According to HSE06, an O vacancy near the interface of ZrO₂/SiO₂ on Si(001) (2.3 Å deep in a-SiO₂ beyond interface no. 3 (second interface of SiO₂ with ZrO₂), site bound to 2 Si) (remark: one site in one model; includes a wider rearrangement of the stack; not converged with the cell's size; this method missed its lab check) has an Et − Ev (+2/0), Si of 0.03 eV, an E_CBM(Si) − ε(+2/0) of 1.10 eV, a (+2/0) charge transition level above the VBM of amorphous ZrO₂ of 3.33 eV, an EC − Et (+2/0, a-ZrO₂) of 1.74 eV, a (+2/0) charge transition level above the VBM of amorphous SiO₂ of 3.84 eV and an EC − Et (+2/0, a-SiO₂) of 3.63 eV.
At the HSE06 level, O_i point defect near the interface of a-Al₂O₃ on a-SiO₂ (2.7 Å from interface 1 in a-Al₂O₃, coordinated by 1 Al and 1 Si in the 0 charge state and by 3 Al in the -2 charge state) (remark: one site in one model; a metastable level; the defect moves or rebonds away from this site; its depth differs with its charge; this method missed its lab check; includes rebonding) shows a mass-weighted distortion ΔQ (0/-1) of 15.8 amu^½ Å.
At the B3LYP-D4/C-PCM level, the first transition state in the aqueous cleavage of the Ge-Ge bond of Ge(GeH3)(OH)2-GeH3 (a cluster model of germanium) by F⁻ (6 further explicit waters, etchant at 1 mol/L, associative path; at this point: Ge-F forms) shows a Ge-Ge bond distance (bond to the leaving group) of 2.444 angstrom, a magnitude of the imaginary vibrational frequency of 62 cm⁻¹, a length of the partially formed Ge-F bond of 2.517 angstrom and an angle between the incoming and leaving groups at the reaction center of 86 degrees.
According to HSE06, substitutional Sc on the Ga site paired with F in an interstitial position in wurtzite GaN (lowest-energy configuration for each charge state) (remark: not checked against measurements) has a change in defect formation energy at -1.5% volumetric strain under hydrostatic deformation, charge state -1, Fermi level at the VBM of 256 meV, a change in defect formation energy at +1.5% volumetric strain under hydrostatic deformation, charge state -1, Fermi level at the VBM of -249 meV, a strain-induced shift in formation energy under -2% in-plane biaxial strain on (001), q = -1, EF = E_VBM of 497 meV, a strain-induced shift in formation energy under +2% in-plane biaxial strain on (001), q = -1, EF = E_VBM of -641 meV, a strain-induced shift in formation energy for the lowest-energy defect orientation, uniaxial stress along [100], -1% strain, q = -1, EF = E_VBM of 42 meV and a strain-induced shift in formation energy for the lowest-energy defect orientation, uniaxial stress along [100], +1% strain, q = -1, EF = E_VBM of -126 meV.
At the HISS level, substitutional Mg on the In site paired with an In vacancy in c-In₂O₃ (first In site 6-coordinate by O, mean 2.18 Å, second In site 6-coordinate by O, mean 2.19 Å, spin-only moments 0 μB (charge -2) and 1 μB (charge -3), charge -2 in a higher-lying local minimum) (remark: one charge is never the lowest (negative U); a lower electronic state was found; the pair isn't bound at some charges; one vibration describes it poorly; the host also self-traps holes; from an extrapolated curve; such barriers missed their lab check, and real ones can be far lower) shows a ΔEb for h⁺ capture (Marcus), initial charge state -3 of 0.11 eV.
At the r2SCAN molecular dynamics level, the recoil ejection of AlH from the surface of initially clean Al(111) with 1.2 H atoms added per nm² (kick along the outward normal to the group AlH as a whole, which has 9 Al-Al and 2 H-Al bonds to the surface and whose Al lies 0.86 Å below the highest atom, 0.83 nm² cell at 0 K, one trajectory after a recoil of 4.734 eV, the departing fragment being the kicked atoms with any ligands that hung on them, less any that have broken away) shows a sphere-integrated spin magnetization of the escaping fragment at 9.24 fs of 0.00 Bohr magnetons, a sphere-integrated spin magnetization of the escaping fragment at 19.11 fs of 0.00 Bohr magnetons, a sphere-integrated spin magnetization of the escaping fragment at 29.6 fs of 0.00 Bohr magnetons, a sphere-integrated spin magnetization of the escaping fragment at 40.8 fs of 0.00 Bohr magnetons, a sphere-integrated spin magnetization of the escaping fragment at 52.83 fs of 0.00 Bohr magnetons and a sphere-integrated spin magnetization of the escaping fragment at 65.39 fs of 0.00 Bohr magnetons.
According to a collision-limit estimate on CCSD(T)//PBE0-D3(BJ), the gas-phase reaction LaCp2(NCO) → LaCp2 + NCO (remark: not checked against measurements; a large T1 diagnostic) has a log₁₀ of the upper-bound high-pressure-limit rate coefficient in s⁻¹ at 200 °C of -38.8, a log₁₀ of the upper-bound high-pressure-limit rate coefficient in s⁻¹ at 300 °C of -28.7 and a log₁₀ of the upper-bound high-pressure-limit rate coefficient in s⁻¹ at 400 °C of -21.7.
According to HSE06, a silicon vacancy close to the Si(001)/Si₃N₄ interface (located in Si, interface 1 at a distance of 3.8 Å) (remark: one site in one model; the defect moves or rebonds away from this site; includes a wider rearrangement of the stack; its rebonding leaves an atom further out short of a bond; this method missed its lab check) has an Et − Ev (-1/-2), Si of 0.98 eV.
At the r2SCAN+rVV10 on rescaled rev-vdW-DF2 geometries level, I substituting for one Si atom in the first atomic plane of the Si-terminated (101̄1) surface of MoSi₂ in its hexagonal form (optimized geometry has I off its nominal site) (remark: the same calculation in rev-vdW-DF2 missed its lab check on pure metals) shows an incorporation energy of I in place of Si (I supplied by gaseous HI minus ½ H₂, displaced atom going to crystalline Si) of -0.73 eV and a segregation energy relative to the equivalent site 4.5 Å below the surface (negative if this site is favored) of -5.48 eV.
According to DD-r2SCAN, substitutional W on the Hf site paired with an O vacancy in m-HfO₂ (O site with Hf coordination number 3 and average bond distance 2.08 Å, supercell moment 1 μB for charge +3, 2 μB for charge +2) (remark: the spin is unsure; the pair isn't bound at some charges; from an extrapolated curve; such barriers missed their lab check, and real ones can be far lower) has an Eb,n (classical, CC diagram, q = +3 before capture) of 1.36 eV.
According to PBEsol ΔSCF on r2SCAN geometries, an O atom (bonded to 3 Al at 1.77 to 1.88 Å; 2.4 Å from the defect's centre; 3.7 Å into the amorphous Al2O3 from the electrode's outer plane) at an O vacancy (2.2 Å into the amorphous Al2O3 from the electrode's outer plane) in a stack of amorphous Al₂O₃ capacitor with TiN(001) electrodes (remark: atoms' shifts narrowly missed their lab check; one small model of the interface; the stack has a lower, rebuilt form; the oxide's binding energies are probably too high) has an O 1s BE (vs. EF, calibrated to one measured line) of 532.58 eV.
According to ωB97M-V/SMD//B3LYP-D4, the aqueous cleavage of the Ge-O bond of Ge(GeH3)2(OH)-OGeH3 (a cluster model of germanium's native oxide) by water (adduct-free direct route in pure H₂O, 3 explicit waters in addition to the reactants) (remark: this method missed its lab check) has a Gibbs free energy of association of the separated reactants into the reactant complex at 25 °C of 10.7 kJ/mol, a free energy of activation (ΔG‡) measured from the separate reactants for replacing one Ge-O bond by a new Ge-O bond with 2 hydrogen transfers at 25 °C of 94.7 kJ/mol and a G_rel of the product complex (25 °C, reference: infinitely separated reactants) of 17.7 kJ/mol.
At the PBEsol on HSE06 geometries level, Al on C's site next to B on C's site in C (Fd-3m) (charge +1, spin 1/2, about Cs symmetry, nucleus: C with 4 C at 1.50 to 1.56 Å, 1.5 Å from the atom with the most spin, mean of 2 alike) (remark: probably depends on the cell's size) shows a carbon-13 contact hyperfine coupling of -3.71 MHz, a ¹³C anisotropic hyperfine parameter b (A∥ = a + 2b) of 2.76 MHz and an integrated spin magnetization in the atom's Voronoi volume of 0.017 electrons.
At the r²SCAN level, Ca-Ti co-doped h-BN-like AlN (16.7% Ca, 16.7% Ti of cation sites), constrained to be planar (Al₃₂Ca₈Ti₈N₄₈ SQS supercell, one configuration, coherent with wurtzite (0001) at -2% biaxial strain) (remark: not checked against measurements) shows an a-axis length of 3.189 angstrom and a lattice constant c of 4.701 angstrom.
At the r2SCAN on HSE06 geometries level, Ta in an interstitial position in zinc-blende GaAs (charge +2, spin 3/2, about Td symmetry, nucleus: Ga with 4 As at 2.44 to 2.47 Å, 6.22 Å from the atom with the most spin, mean of 12 alike) shows an integrated spin magnetization in the atom's Voronoi volume of 0.002 electrons.
According to r2SCAN+rVV10, a surface Ta atom (bonded to 5 N, and to C of the adsorbate; 2.6 Å below the adsorbate-free surface's top heavy atom) beside reacted CF2 (split into C (on N and Ta) and 2 × F (on Ta)) on clean c-TaN(100) with a distorted structure (surface coverage 0.65 nm⁻²) (remark: the thin slab distorts; the surface is metastable, as it has a lower form; other products may be lower) has a shortest Ta–N bond of 2.18 angstrom, a Ta-N bond length (max) of 2.33 angstrom and a bond length between surface Ta and adsorbate C of 2.77 angstrom.
At the ωB97M-V//r2SCAN+rVV10 level, the etch step (*O)2SiF2 + HF(g) → (*O)SiF3 + *OH (HF breaking the Si-O back bond, with a neighbouring group of the surface as the proton's relay) on α-quartz SiO₂(0001) with 9.7 Q2 silanols (OH groups) per nm² (simulation cell with a 1.44 nm² cross-section parallel to the surface) (remark: not checked against measurements) shows an E_ads of the reactant prior to reaction (more negative = stronger binding) of -0.64 eV.
According to PBEsol ΔSCF on r2SCAN+rVV10 geometries, a surface In atom (bonded to 3 P, and to Cl of the adsorbate; 0.5 Å below the adsorbate-free surface's top heavy atom) beside intact adsorbed SiMe3Cl on clean InP(110) (surface coverage 0.68 nm⁻²) (remark: its lab check passed, but had no case like this; its calibration, in a metal, may not carry over) has an EB(In 3d5/2) (adsorbate-free surface E_vac = 0, calibrated to one experimental line) of 449.33 eV.
According to r2SCAN+rVV10, the reaction Ge-Se + H2S → Ge-SH + H-Se of one molecule with one Ge-Se bond in GeSe₂ in non-crystalline form (single representative site in the absence of the molecule, bond length 2.36 Å, bond angle 102° at Se, nearest neighbors 4 Se for the attacked Ge and 2 Ge for the leaving Se) (remark: a learned potential made the glass) has a q_Bader(attacked Ge) of 0.96 e and a net atomic charge of the leaving Se from Bader analysis of -0.49 e.
According to RPBE on r2SCAN geometries, Pt on Al's site in V2AlC (P63/mmc) (remark: not checked against measurements) has a heat of solution of platinum (references: bulk Pt and bulk Al) of -0.46 eV.
At the DD-PBE0 on HSE06 geometries level, substitutional Hf on the Al site paired with a N vacancy in wurtzite AlN (P6₃mc) (charge -1, spin 1/2, about C1 symmetry, nucleus: Al with 4 N at 1.87 to 1.90 Å, 3.32 Å from the atom with the most spin) (remark: the isotropic part lacks core polarization) shows an isotropic ²⁷Al HFCC of 9.04 MHz and a ²⁷Al anisotropic hyperfine constant b (A∥ = a + 2b) of 0.67 MHz.
According to harmonic transition-state theory on optB88-vdW//rev-vdW-DF2, the reaction AlH3(N(CH3)3)* → AlH3* + N(CH3)3* on Al/Sc-terminated Al3Sc(111) precovered with 6.9 Cl per nm² (1.16 nm² of surface per periodic cell) (remark: the same calculation in rev-vdW-DF2 missed its lab check on clean surfaces' barriers; an adsorbed state may be short-lived; it may split as it lands; only an estimate, as no saddle converged; may be too fast, as any rise to the separated fragments isn't counted) has a lg(k_fwd/s⁻¹) at 200 °C of 6.2, a lg(k_fwd/s⁻¹) at 300 °C of 7.5 and a lg(k_fwd/s⁻¹) at 400 °C of 8.5.
At the r2SCAN (VASP) level, S on Ru's site at the intrinsic stacking fault on (111) in Ru (Fm-3m) shows a relaxation volume far from the fault of 2.3 Å^3.
At the LAK on r2SCAN geometries level, an O atom (bonded to 3 In and 1 Ga; 3.11 Å from the defect) at interstitial H (charge -1; as a hydroxyl; nearest metals In at 2.4 Å, In at 2.5 Å, In at 2.5 Å, In at 2.6 Å and Ga at 3.0 Å) in amorphous In-Ga-O with In:Ga = 2:1 (remark: such values missed their lab check; a learned potential made the glass; metals trap two of the electrons, and in HSE06 such forms are almost never as stable as charge +1; includes a lasting rearrangement of the glass) shows a ¹⁷O QCC (C_Q) of 3.97 MHz.
According to transition-state theory on rev-vdW-DF2//r2SCAN+rVV10, the reaction O-H* + Mg(EtCp)2 → O-Mg(EtCp)* + EtCpH (first ligand exchange) on hydroxylated α-Al₂O₃ (0001) with a bridging OH density of 15.3 nm⁻² (calculated in a cell of 1.37 square nanometers) (remark: r2SCAN+rVV10 missed its lab check on barriers) has a log10 of the first-order rate constant in s⁻¹ for barrier crossing from the adsorbed state at 100 °C of 2.8, a log10 of the first-order rate constant in s⁻¹ for barrier crossing from the adsorbed state at 200 °C of 5.0, a log10 of the first-order rate constant in s⁻¹ for barrier crossing from the adsorbed state at 300 °C of 6.4 and a log10 of the first-order rate constant in s⁻¹ for barrier crossing from the adsorbed state at 400 °C of 7.4.
At the r2SCAN+rVV10 level, monoclinic (P21/c) HfO2 with Ba on 3.12% of the cation sites and Ta on 6.25% of the cation sites (stress-free, one quasi-random Hf29Ta2BaO64 cell) shows a mean BEC of Ta of 6.16 e, a mean BEC of Hf of 5.17 e, a mean BEC of Ba of 2.89 e and a mean BEC of O of -2.58 e.
According to r2SCAN with HSE06 band edges, Ti in an interstitial position in zircon-type ZrSiO₄ (remark: a lower state may be missing; less sure for a partly filled d or f shell; the carriers may be the host's own; a charge may not be stable; the host's gap may be too narrow) has a (0/-) acceptor level above the valence band of 5.90 eV, a (0/-) acceptor level below the conduction band of 0.55 eV, a (-/2-) double acceptor level above the valence band of 6.13 eV and a (-/2-) double acceptor level below the conduction band of 0.32 eV.
According to HSE06 (relaxed in HSE06), H_O in a-SnZnO (Sn:Zn = 1:2) (remark: a learned potential made the glass; not checked against measurements; the RPA puts such levels lower in energy; some of its traps are shallow in r2SCAN, and may ionise in a larger cell) has a standard deviation of the (+1/-1) charge transition level over sites of 0.34 eV and a σ[ε(+1/-1)] over sites, any downhill hops included for each charge state of 0.31 eV.
According to r2SCAN with a full core hole, an O atom (neighbours Ga at 1.83 Å (which has 4 O), In at 2.10 Å (5 O), In at 2.26 Å (5 O)) in amorphous In-Ga-O with In:Ga = 1:2 (defect-free, melt-quenched sample 4, broadened by 1 eV, energy scale aligned to the experimental peak of ZnO) (remark: such values missed their lab check; a learned potential made the glass) has an oxygen K-edge XAS onset (0.25 Mb cross-section threshold) of 532.15 eV, an absorption-weighted mean photon energy ⟨E⟩ at the O K edge from 528 to 548 eV of 538.04 eV, an O K-edge XAS peak position (1st of 3 peaks) of 533.6 eV, a photon energy of O K-edge absorption peak 2 of 3 of 536.0 eV and an E_peak (O K-edge absorption, peak 3 of 3) of 544.7 eV.
According to PBEsol on r2SCAN geometries, interstitial In in amorphous Ti₃₇Al₂₇C₃₆ (geometry-optimized from the largest cavities, site average) (remark: the same calculation in r2SCAN missed its lab check; a learned potential made the glass; other atoms move most in some hops; an estimate, as the glass settled further at some sites; single hops understate the barrier to diffusion) has a saddle-point solution energy of the lowest-barrier hop vs. bulk In of 2.37 eV.
According to r²SCAN, In on Sn's site next to N on O's site in rutile SnO2 (P42/mnm) (charge +4, C1 symmetry, local vibrational mode: the highest of 4, mainly a stretch of O-N) has a fraction of the mode's kinetic energy localized on the defect's N atom of 0.52, a normalized kinetic energy distribution (KED) weight in the mode for a neighboring O atom 1.26 Å away from the defect's N of 0.37, a normalized kinetic energy distribution (KED) weight in the mode for a neighboring O atom 1.28 Å away from the defect's N of 0.11 and an angle between the c axis and the displacement of the defect N atom of 55 degrees.
According to r2SCAN+rVV10, Ca,W co-doped antipolar orthorhombic Pbca HfO₂ with 6.25% Ca and 6.25% W on the cation sites (no applied stress, one SQS realization with cell contents Hf₂₈Ca₂W₂O₆₄) has an effective coordination number around O of 3.3 and a mean bond distance of O to its bonded neighbours of 2.118 angstrom.